DFT results

| Formula | Space group | Case | Method | Remark | Orientationally averaged effective hole mass (harmonic average) [m_0] |
|---|---|---|---|---|---|
| Li2TaNbO6 | P4/m | - | DFT-LDA | doubtful | 1.765 |
| CaF2 | #225 | sheared by +4.5% between the [001] and [110] axes | DFT (PBEsol) | doubtful | 1.909 |